Calculated properties

Compound & Space group & System & Functional & Remark & Result \\
\hline
amorphous indium gallium zinc oxide with an atomic ratio of In:Ga:Zn = 1:1:2 & - & Zn atom (bonded to 3 O; 3.46 Å from the defect) at an O vacancy holding one H (charge +1; as H on metal; the missing O was bonded to 1 In, 1 Ga and 2 Zn; nearest metals In at 2.0 Å, Zn at 2.3 Å, Zn at 2.4 Å, Ga at 2.7 Å and Zn at 3.5 Å) & HSE06 on r2SCAN geometries & such values missed their lab check; a learned potential made the glass; includes a lasting rearrangement of the glass & quadrupole coupling C_Q of ⁶⁷Zn 50.6 MHz \\
CH$_3$CH$_2$OH* → CH$_2$CH$_2$OH* + H* on ethylbenzene-precovered Ru(0001) (1.3 molecules/nm²) & - & 1.59 nm² cell, PhEt: ethylbenzene & harmonic transition-state theory on rev-vdW-DF2 & this method missed its lab check on clean surfaces' barriers & log10 of the forward rate constant in s⁻¹ (200 °C) 4.9; log10 of the forward rate constant in s⁻¹ (300 °C) 6.2; log10 of the forward rate constant in s⁻¹ (400 °C) 7.1; log10 of the backward rate constant in s⁻¹ (300 °C, per site at unit coverages) 5.4 \\
gas-phase reaction Al(N(CH3)2)2(Me-amd) → Al(CH3NC(CH2)NCH3)(N(CH3)2) + HN(CH3)2 & - & Me-amd: N,N'-dimethylacetamidinate & RPBE//PBE0-D3(BJ) & the same calculation in ωB97M-V missed its lab check on main-group barriers; the saddle lies below the separated products & activation enthalpy at 298 K (one step) 173.6 kJ/mol \\
Ta2N & P-31m & Si migration by the interstitial mechanism & optB86b-vdW on r2SCAN geometries & not checked against measurements & migration barrier (within the (001) plane) 2.01 eV; migration barrier (in all three dimensions) 2.93 eV; solution energy at the highest saddle (against bulk Si) 6.21 eV; energy of the true interstitial above the lowest form, where it takes a host atom's site 0.33 eV; migration barrier as a true interstitial, never resting on a host atom's site 1.69 eV \\
ordered Hf$_{0.5}$Zr$_{0.5}$O$_2$ & #7 & Zr vacancy (V$_{\mathrm{Zr}}$), overall spin moment 1 μB when the defect charge is -3, 0 μB when it is -4, metastable arrangement when it is -4 & DD-r2SCAN & one charge is never the lowest (negative U); the host also self-traps holes; such barriers missed their lab check, and real ones can be far lower & Marcus capture barrier (hole capture at charge -4) 0.06 eV \\
Co(CO)$_3$(NO)* → Co(CO)$_3$* + NO* on Co(0001) & - & - & harmonic transition-state theory on r2SCAN+rVV10//rev-vdW-DF2 & the same calculation in rev-vdW-DF2 missed its lab check on barriers; a ligand is bound by another atom than usual; it probably has a faster way to split & log10 of the forward rate constant in s⁻¹ (200 °C) 11.3; log10 of the forward rate constant in s⁻¹ (300 °C) 11.7; log10 of the forward rate constant in s⁻¹ (400 °C) 12.0; log10 of the backward rate constant in s⁻¹ (300 °C, per site at unit coverages) 7.8 \\
m-phase HfO$_2$ (P21/c), uncompensated V_O site fraction 3.12% & - & Hf$_{32}$O$_{62}$ cell, energetically most favorable orientation of this phase when held to the polar phase's (111) plane at -2% equibiaxial strain & r²SCAN & not checked against measurements; the monoclinic phase is strongly distorted & mean static permittivity (at fixed strain) 20.7; static permittivity normal to the film (at fixed strain, with its long axis at about 55° to the film's normal, its twofold axis at about 55° to the film's normal and the normal within its acute angle) 19.3; mean optical permittivity 4.94; lowest principal static permittivity (at fixed strain) 15.0; middle principal static permittivity (at fixed strain) 20.3; highest principal static permittivity (at fixed strain) 26.9 \\
amorphous Ga-Zn oxide (Ga:Zn = 1:5) & - & O atom (neighbours Ga at 1.87 Å (which has 4 O), Zn at 1.93 Å (3 O), Zn at 2.00 Å (3 O), Zn at 2.11 Å (4 O); 2.87 Å from the defect) at an O vacancy (charge +1; the missing O was bonded to 4 Zn; nearest metals Zn at 1.8 Å, Zn at 2.1 Å, Zn at 2.3 Å, Zn at 2.5 Å and Zn at 3.4 Å) & LAK on r2SCAN geometries & a learned potential made the glass; this form is never the stable one in HSE06 & net s spin on the atom (in its PAW sphere) 0.008 electrons; net p spin on the atom (in its PAW sphere) 0.055 electrons \\
Rh & #225 & Cl at an interstitial site (Cl$_{\mathrm{i}}$), P_Cl$_2$ = 1 bar, solid solution only, compounds not considered & RPBE on rescaled r2SCAN geometries & not checked against measurements; the small cell strains the interstitial, raising its energy & log10 of the solubility in Cl atoms per host atom (100 °C) -77.3; log10 of the solubility in Cl atoms per host atom (400 °C) -45.1; log10 of the solubility in Cl atoms per host atom (800 °C) -30.2 \\
zinc-blende Ge$_{0.5}$Si$_{0.5}$ & #216 & Li-on-Ge substitution (Li$_{\mathrm{Ge}}$), chemical potentials referenced to the elemental phases & HSE06 & not converged with the cell's size; not checked against measurements & formation energy with Fermi level in mid gap 3.11 eV; most stable charge with Fermi level in mid gap -1 e; formation energy with Fermi level at valence band top (charge -1) 3.66 eV \\
cobalt silicide CoSi$_2$ & #225 & Ni-on-Co substitution (Ni$_{\mathrm{Co}}$) & PBEsol + defect scattering theory & not checked against measurements & residual resistivity in the dilute limit 0.556 μΩ cm per at.% \\
an isolated pair of neutral Tc and Ba atoms & - & lowest electronic state found, relative to the separate atoms & scalar-relativistic ωB97M-V & not checked against measurements & interaction energy (1.4 Å apart) 44.12 eV; interaction energy (1.5 Å apart) 27.13 eV; interaction energy (1.6 Å apart) 16.16 eV; interaction energy (1.8 Å apart) 4.709 eV; interaction energy (2 Å apart) 0.586 eV; interaction energy (2.2 Å apart) -0.766 eV \\
surface reaction Al(CH$_3$CH(CH$_2$)CH$_3$)2(ads) + TiCl$_4$(ads) → Al(CH$_3$CH(CH$_2$)CH$_3$)2Cl(ads) + TiCl$_3$(ads) on Al-terminated Al$_3$Ti(110) & - & - & harmonic transition-state theory on r2SCAN+rVV10//rev-vdW-DF2 & the same calculation in rev-vdW-DF2 missed its lab check on barriers; may include the slab's own magnetism; further bonds break past the saddle & log10 of the backward rate constant in s⁻¹ (300 °C, per site at unit coverages) 8.0 \\
reaction Ta(N(CH3)2)3(NH2)* → Ta(N(CH3)2)3* + NH2* on N-terminated ε-TaN(10-11) & - & - & rev-vdW-DF2 & this method puts whole depositions too far uphill & reaction energy (each species adsorbed separately) -0.55 eV \\
gaseous MoCl3(NEtMe)⁻ & - & quartet, anion of: trichloro(ethylmethylamido)molybdenum & ωB97X-D3(BJ) & - & highest Hirshfeld spin population on one Cl atom 0.14; Hirshfeld spin population on the ethylmethylamido ligand 0.10 \\
surface-hydroxylated (0001) α-Al$_2$O$_3$ (areal density of bridging OH = 15.3 nm⁻²) & - & surface O atom (bonded to 2 Al, and to Zn of the adsorbate; accepting an H bond from O; 0.1 Å below the adsorbate-free surface's top heavy atom) beside the adsorbed product of the step O-H* + ZnEt2 → O-ZnEt* + C2H6, adsorbed at an areal density of 0.73/nm² & r2SCAN ΔSCF on r2SCAN+rVV10 geometries & its lab check passed, but had no case like this; the product may have lower forms & core-level O 1s binding energy (from the vacuum level of the adsorbate-free surface, calibrated to one measured line) 533.45 eV; core-level O 1s binding-energy shift (relative to the substrate's own line) -0.79 eV; initial-state part of the O 1s shift (relative to the substrate's own line) -0.86 eV; final-state (screening) part of the O 1s shift (relative to the substrate's own line) 0.07 eV \\
amorphous InGaZnO4 of low density (5.24 g/cm³) & - & In atom (bonded to 5 O; 2.59 Å from the defect) at interstitial H (charge -1; as a hydroxyl; nearest metals Zn at 2.5 Å, In at 2.5 Å, In at 2.6 Å, Zn at 2.6 Å and In at 3.6 Å) & r²SCAN & such values missed their lab check, which had only other elements; a learned potential made the glass; metals trap two of the electrons, and in HSE06 such forms are almost never as stable as charge +1; includes a lasting rearrangement of the glass & quadrupole coupling C_Q of ¹¹⁵In 183 MHz; field-gradient asymmetry η 0.42 \\
Hf(OiPr)4 adsorbed on α-cristobalite SiO2(101) with 2.4 OSiMe3 and 2.4 OH per nm² & - & undissociated, 0.61 molecules/nm² & r2SCAN+rVV10 & not checked against measurements; one of several forms of this termination; counts from the monomer, though the vapour can be largely dimers & adsorption energy (negative if bound) -0.88 eV \\
otherwise H-saturated Si(001)(2×1) containing SB steps without rebonding & - & reaction NH3(g) → NH2* + H* (dissociative adsorption) at two neighbouring atoms of a step's edge (bare Si and bare Si), surface supercell of 4.73 nm² & rev-vdW-DF2//r2SCAN+rVV10 & r2SCAN+rVV10 missed its lab check on barriers; a spin crossing wasn't calculated & activation barrier (from the adsorbed state) 0.41 eV; transition-state energy (relative to the separated reactants) -1.11 eV; reverse barrier 1.34 eV \\
CuAu-ordered GaAlAs2 & P-4m2 & P on Al's site, an ordered alloy & G0W0 from r2SCAN + r2SCAN relaxation energies & not converged with the cell's size; not checked against measurements & transition level above valence band (+2/+1) 0.87 eV; transition level above valence band (+1/0) 1.12 eV \\
pair of bare Ru(0001) and, as its reference, amorphous SiO$_2$ with 4.1 OH/nm² & - & initial uptake of tricarbonyl(trimethylenemethane)ruthenium after the inhibitor benzotriazole (100 Pa; a layer with a one-molecule gap in each cell wherever it stays), at 10 Pa precursor & transition-state theory on r2SCAN+rVV10 (no better than guessing on published processes) & this method missed its lab check on sticking probabilities; first steps on ideal surfaces, not a film's selectivity; one patch of a glass that a learned potential made; the limits are for a further step that takes 1 s or no time; the reference surface relaxed to a lower form; the slab has a lower form; this approach missed its lab check on selectivity; uptake on Ru(0001) may be too high; uptake on SiO2 may be too low & lower limit of log10 of the uptake rate on Ru(0001) over that on SiO2 (350 °C) 11.5; upper limit of log10 of the uptake rate on Ru(0001) over that on SiO2 (350 °C) 12.8 \\
CHNH adsorbed on Al-terminated γ-TiAl(110) & - & - & rev-vdW-DF2 & - & net Bader charge on the adsorbate -1.94 e; work function change on adsorption (one adsorbate per 1.37 nm²) -0.23 eV; highest harmonic wavenumber of the adsorbate 3370 cm-1 \\
AlMe2Cl adsorbed on AlN(0001), with three F for every four top Al atoms & - & undissociated, 1.00 molecules/nm² & ωB97M-V//r2SCAN+rVV10 & not checked against measurements; the slab has an unscreened polarization field; counts from the monomer, though the vapour can be largely dimers; at best metastable, as a reacted form is lower in r2SCAN+rVV10; a bond of the surface opens & adsorption energy (negative if bound) -3.18 eV \\
yttrium- and cerium-doped Pca2_1 HfO$_2$ with the two dopants on 6.25% and 3.12% of the cation sites respectively and 1.56% of the O sites vacant for charge compensation & - & zero stress, one Hf$_{29}$Y$_2$CeO$_{63}$ SQS supercell, coherent switching path through the t-phase & LDA & the same calculation in r2SCAN+rVV10 missed its lab check; real films switch at far lower fields & intrinsic coercive field from the path's steepest slope (forward) 13.0 MV/cm; intrinsic coercive field from the path's steepest slope (backward) 9.9 MV/cm \\